Calculated properties

r2SCAN+U predicts that orthorhombic LiCuMnO₄ (Imma) has a mean electron mass of 0.77 electron masses.